Simulation summary

r2SCAN meta-GGA gives V2Te (No. 139) (remark: doubtful) a resistivity times mean free path, ρλ (mean over directions) of 9.248 10⁻¹⁶ Ω m². DFT (PBEsol) gives HfTa2Mo (No. 123) a resistivity times mean free path, ρλ (mean over directions) of 5.975 10⁻¹⁶ Ω m², a resistivity times mean free path, ρλ (in the basal plane) of 4.984 10⁻¹⁶ Ω m², a resistivity times mean free path, ρλ (along c) of 9.925 10⁻¹⁶ Ω m², a Poisson's ratio (Hill average) of 0.394, a longitudinal speed of sound in a polycrystal of 3.973 km/s and a transverse speed of sound in a polycrystal of 1.663 km/s. DFT (PBEsol) gives Y2PdGa (No. 123) a resistivity times mean free path, ρλ (mean over directions) of 18.14 10⁻¹⁶ Ω m², a resistivity times mean free path, ρλ (in the basal plane) of 18.33 10⁻¹⁶ Ω m², a resistivity times mean free path, ρλ (along c) of 17.78 10⁻¹⁶ Ω m², a Poisson's ratio (Hill average) of 0.324, a longitudinal speed of sound in a polycrystal of 4.320 km/s and a transverse speed of sound in a polycrystal of 2.205 km/s. DFT (PBEsol) predicts that TiNbMoGe (No. 99) has a resistivity times mean free path, ρλ (mean over directions) of 11.29 10⁻¹⁶ Ω m², a resistivity times mean free path, ρλ (in the basal plane) of 9.844 10⁻¹⁶ Ω m², a resistivity times mean free path, ρλ (along c) of 16.01 10⁻¹⁶ Ω m², a Poisson's ratio (Hill average) of 0.303, a longitudinal speed of sound in a polycrystal of 6.068 km/s and a transverse speed of sound in a polycrystal of 3.229 km/s. DFT (PBEsol) predicts that ZrAgGa (P-6m2) has a resistivity times mean free path, ρλ (mean over directions) of 12.35 10⁻¹⁶ Ω m², a resistivity times mean free path, ρλ (in the basal plane) of 21.87 10⁻¹⁶ Ω m², a resistivity times mean free path, ρλ (along c) of 6.600 10⁻¹⁶ Ω m², a Poisson's ratio (Hill average) of 0.285, a longitudinal speed of sound in a polycrystal of 4.978 km/s and a transverse speed of sound in a polycrystal of 2.731 km/s. DFT (PBEsol) predicts that HfPdAuGa (No. 216) has a resistivity times mean free path, ρλ (mean over directions) of 12.22 10⁻¹⁶ Ω m². DFT (PBEsol) gives ZrCu2Ga (No. 123) a resistivity times mean free path, ρλ (mean over directions) of 8.608 10⁻¹⁶ Ω m², a resistivity times mean free path, ρλ (in the basal plane) of 12.45 10⁻¹⁶ Ω m², a resistivity times mean free path, ρλ (along c) of 5.325 10⁻¹⁶ Ω m², a Poisson's ratio (Hill average) of 0.341, a longitudinal speed of sound in a polycrystal of 4.924 km/s and a transverse speed of sound in a polycrystal of 2.417 km/s. DFT (PBEsol) gives BaNiCu (P-6m2) a resistivity times mean free path, ρλ (mean over directions) of 16.76 10⁻¹⁶ Ω m², a resistivity times mean free path, ρλ (in the basal plane) of 13.21 10⁻¹⁶ Ω m², a resistivity times mean free path, ρλ (along c) of 36.20 10⁻¹⁶ Ω m², a Poisson's ratio (Hill average) of 0.308, a longitudinal speed of sound in a polycrystal of 3.664 km/s and a transverse speed of sound in a polycrystal of 1.931 km/s. DFT (PBEsol) gives Zr2InMg (No. 123) a resistivity times mean free path, ρλ (mean over directions) of 12.22 10⁻¹⁶ Ω m², a resistivity times mean free path, ρλ (in the basal plane) of 9.650 10⁻¹⁶ Ω m², a resistivity times mean free path, ρλ (along c) of 26.09 10⁻¹⁶ Ω m² and a Poisson's ratio (Hill average) of 0.326. DFT (PBEsol) predicts that PtAgCu2 (No. 139) has a resistivity times mean free path, ρλ (mean over directions) of 10.64 10⁻¹⁶ Ω m², a resistivity times mean free path, ρλ (in the basal plane) of 12.13 10⁻¹⁶ Ω m², a resistivity times mean free path, ρλ (along c) of 8.541 10⁻¹⁶ Ω m², a Poisson's ratio (Hill average) of 0.365, a longitudinal speed of sound in a polycrystal of 4.383 km/s and a transverse speed of sound in a polycrystal of 2.018 km/s. DFT (PBEsol) predicts that Mg2TiGa (No. 123) has a resistivity times mean free path, ρλ (mean over directions) of 15.71 10⁻¹⁶ Ω m², a resistivity times mean free path, ρλ (in the basal plane) of 14.67 10⁻¹⁶ Ω m², a resistivity times mean free path, ρλ (along c) of 18.28 10⁻¹⁶ Ω m², a Poisson's ratio (Hill average) of 0.226, a longitudinal speed of sound in a polycrystal of 5.975 km/s and a transverse speed of sound in a polycrystal of 3.555 km/s. DFT (PBEsol) predicts that MoAu2Ag (No. 123) has a resistivity times mean free path, ρλ (mean over directions) of 9.261 10⁻¹⁶ Ω m², a resistivity times mean free path, ρλ (in the basal plane) of 7.795 10⁻¹⁶ Ω m², a resistivity times mean free path, ρλ (along c) of 14.84 10⁻¹⁶ Ω m², a Poisson's ratio (Hill average) of 0.370, a longitudinal speed of sound in a polycrystal of 4.072 km/s and a transverse speed of sound in a polycrystal of 1.847 km/s. DFT (PBEsol) gives HfAgSn2 (P4/mmm) a resistivity times mean free path, ρλ (mean over directions) of 12.42 10⁻¹⁶ Ω m², a resistivity times mean free path, ρλ (in the basal plane) of 12.04 10⁻¹⁶ Ω m², a resistivity times mean free path, ρλ (along c) of 13.26 10⁻¹⁶ Ω m² and a Poisson's ratio (Hill average) of 0.394. DFT (PBEsol) gives MoPtCu (No. 187) a resistivity times mean free path, ρλ (mean over directions) of 11.76 10⁻¹⁶ Ω m², a resistivity times mean free path, ρλ (in the basal plane) of 15.92 10⁻¹⁶ Ω m², a resistivity times mean free path, ρλ (along c) of 7.731 10⁻¹⁶ Ω m², a Poisson's ratio (Hill average) of 0.313, a longitudinal speed of sound in a polycrystal of 5.398 km/s and a transverse speed of sound in a polycrystal of 2.817 km/s. DFT (PBEsol) gives WVIr2 (P4/mmm) a resistivity times mean free path, ρλ (mean over directions) of 6.178 10⁻¹⁶ Ω m², a resistivity times mean free path, ρλ (in the basal plane) of 5.401 10⁻¹⁶ Ω m², a resistivity times mean free path, ρλ (along c) of 8.675 10⁻¹⁶ Ω m², a Poisson's ratio (Hill average) of 0.282, a longitudinal speed of sound in a polycrystal of 5.486 km/s and a transverse speed of sound in a polycrystal of 3.021 km/s. DFT (PBEsol) predicts that PtNiAl2 (No. 119) has a resistivity times mean free path, ρλ (mean over directions) of 13.47 10⁻¹⁶ Ω m², a resistivity times mean free path, ρλ (in the basal plane) of 11.53 10⁻¹⁶ Ω m², a resistivity times mean free path, ρλ (along c) of 20.33 10⁻¹⁶ Ω m² and a Poisson's ratio (Hill average) of 0.370. DFT (PBEsol) predicts that Au2SiSb (R3m) has a resistivity times mean free path, ρλ (mean over directions) of 9.307 10⁻¹⁶ Ω m², a resistivity times mean free path, ρλ (in the basal plane) of 8.856 10⁻¹⁶ Ω m², a resistivity times mean free path, ρλ (along c) of 10.36 10⁻¹⁶ Ω m², a Poisson's ratio (Hill average) of 0.439, a longitudinal speed of sound in a polycrystal of 3.301 km/s and a transverse speed of sound in a polycrystal of 1.092 km/s. DFT (PBEsol) predicts that RhZn2Al (No. 119) has a resistivity times mean free path, ρλ (mean over directions) of 12.77 10⁻¹⁶ Ω m², a resistivity times mean free path, ρλ (in the basal plane) of 11.22 10⁻¹⁶ Ω m², a resistivity times mean free path, ρλ (along c) of 17.66 10⁻¹⁶ Ω m² and a Poisson's ratio (Hill average) of 0.310. DFT (PBEsol) predicts that KSrMg4 (No. 216) has a resistivity times mean free path, ρλ (mean over directions) of 16.36 10⁻¹⁶ Ω m², a Poisson's ratio (Hill average) of 0.265, a longitudinal speed of sound in a polycrystal of 4.447 km/s, a transverse speed of sound in a polycrystal of 2.515 km/s and an elastic Debye temperature of 263.7 K. DFT (PBEsol) gives Hf2CuIn (No. 123) a resistivity times mean free path, ρλ (mean over directions) of 15.29 10⁻¹⁶ Ω m², a resistivity times mean free path, ρλ (in the basal plane) of 12.67 10⁻¹⁶ Ω m², a resistivity times mean free path, ρλ (along c) of 26.07 10⁻¹⁶ Ω m², a Poisson's ratio (Hill average) of 0.338, a longitudinal speed of sound in a polycrystal of 3.875 km/s and a transverse speed of sound in a polycrystal of 1.919 km/s. DFT (PBEsol) predicts that Hf2AuCu (No. 123) has a resistivity times mean free path, ρλ (mean over directions) of 9.855 10⁻¹⁶ Ω m², a resistivity times mean free path, ρλ (in the basal plane) of 9.925 10⁻¹⁶ Ω m², a resistivity times mean free path, ρλ (along c) of 9.717 10⁻¹⁶ Ω m² and a Poisson's ratio (Hill average) of 0.426. r2SCAN meta-GGA gives CoB (No. 194) (on the lattice of IrB) a resistivity times mean free path, ρλ (mean over directions) of 18.36 10⁻¹⁶ Ω m², a resistivity times mean free path, ρλ (in the basal plane) of 25.44 10⁻¹⁶ Ω m² and a resistivity times mean free path, ρλ (along c) of 11.79 10⁻¹⁶ Ω m². DFT (PBEsol) gives Nb2VMo (No. 123) a resistivity times mean free path, ρλ (mean over directions) of 5.002 10⁻¹⁶ Ω m², a resistivity times mean free path, ρλ (in the basal plane) of 5.079 10⁻¹⁶ Ω m², a resistivity times mean free path, ρλ (along c) of 4.855 10⁻¹⁶ Ω m², a Poisson's ratio (Hill average) of 0.404, a longitudinal speed of sound in a polycrystal of 5.484 km/s and a transverse speed of sound in a polycrystal of 2.200 km/s. DFT (PBEsol) gives LaNiZnGa (No. 160) a resistivity times mean free path, ρλ (mean over directions) of 12.44 10⁻¹⁶ Ω m², a resistivity times mean free path, ρλ (in the basal plane) of 11.39 10⁻¹⁶ Ω m², a resistivity times mean free path, ρλ (along c) of 15.23 10⁻¹⁶ Ω m², a Poisson's ratio (Hill average) of 0.347, a longitudinal speed of sound in a polycrystal of 4.068 km/s and a transverse speed of sound in a polycrystal of 1.970 km/s. DFT (PBEsol) gives LiNiTe2 (No. 166) a resistivity times mean free path, ρλ (mean over directions) of 11.38 10⁻¹⁶ Ω m², a resistivity times mean free path, ρλ (in the basal plane) of 10.00 10⁻¹⁶ Ω m², a resistivity times mean free path, ρλ (along c) of 15.69 10⁻¹⁶ Ω m², a Poisson's ratio (Hill average) of 0.318, a longitudinal speed of sound in a polycrystal of 3.264 km/s and a transverse speed of sound in a polycrystal of 1.685 km/s. DFT (PBEsol) gives MgAuCu2 (I-4m2) a resistivity times mean free path, ρλ (mean over directions) of 8.185 10⁻¹⁶ Ω m², a resistivity times mean free path, ρλ (in the basal plane) of 8.494 10⁻¹⁶ Ω m², a resistivity times mean free path, ρλ (along c) of 7.629 10⁻¹⁶ Ω m² and a Poisson's ratio (Hill average) of 0.360. DFT (PBEsol) predicts that BaLaTe2 (No. 166) has a resistivity times mean free path, ρλ (mean over directions) of 22.63 10⁻¹⁶ Ω m², a resistivity times mean free path, ρλ (in the basal plane) of 22.36 10⁻¹⁶ Ω m², a resistivity times mean free path, ρλ (along c) of 23.18 10⁻¹⁶ Ω m², a Poisson's ratio (Hill average) of 0.282, a longitudinal speed of sound in a polycrystal of 3.542 km/s and a transverse speed of sound in a polycrystal of 1.951 km/s. DFT (PBEsol) predicts that Hf2SbS (R3m) has a resistivity times mean free path, ρλ (mean over directions) of 11.77 10⁻¹⁶ Ω m², a resistivity times mean free path, ρλ (in the basal plane) of 11.84 10⁻¹⁶ Ω m², a resistivity times mean free path, ρλ (along c) of 11.63 10⁻¹⁶ Ω m², a Poisson's ratio (Hill average) of 0.295, a longitudinal speed of sound in a polycrystal of 4.436 km/s and a transverse speed of sound in a polycrystal of 2.390 km/s. DFT (PBEsol) gives Ta3In (No. 123) a resistivity times mean free path, ρλ (mean over directions) of 16.83 10⁻¹⁶ Ω m², a resistivity times mean free path, ρλ (in the basal plane) of 14.60 10⁻¹⁶ Ω m², a resistivity times mean free path, ρλ (along c) of 24.21 10⁻¹⁶ Ω m², a Poisson's ratio (Hill average) of 0.295, a longitudinal speed of sound in a polycrystal of 4.311 km/s and a transverse speed of sound in a polycrystal of 2.322 km/s. DFT (PBEsol) predicts that IrPtCu2 (P4mm) has a resistivity times mean free path, ρλ (mean over directions) of 7.785 10⁻¹⁶ Ω m², a resistivity times mean free path, ρλ (in the basal plane) of 6.655 10⁻¹⁶ Ω m², a resistivity times mean free path, ρλ (along c) of 11.79 10⁻¹⁶ Ω m², a Poisson's ratio (Hill average) of 0.327, a longitudinal speed of sound in a polycrystal of 4.671 km/s and a transverse speed of sound in a polycrystal of 2.370 km/s. DFT (PBEsol) gives Ti3WAu2 (No. 123) a resistivity times mean free path, ρλ (mean over directions) of 9.805 10⁻¹⁶ Ω m², a resistivity times mean free path, ρλ (in the basal plane) of 8.704 10⁻¹⁶ Ω m², a resistivity times mean free path, ρλ (along c) of 13.13 10⁻¹⁶ Ω m², a Poisson's ratio (Hill average) of 0.365, a longitudinal speed of sound in a polycrystal of 4.383 km/s and a transverse speed of sound in a polycrystal of 2.020 km/s. DFT (PBEsol) gives Ba2AuSi (No. 160) a resistivity times mean free path, ρλ (mean over directions) of 25.89 10⁻¹⁶ Ω m², a resistivity times mean free path, ρλ (in the basal plane) of 21.86 10⁻¹⁶ Ω m², a resistivity times mean free path, ρλ (along c) of 41.03 10⁻¹⁶ Ω m² and a Poisson's ratio (Hill average) of 0.300.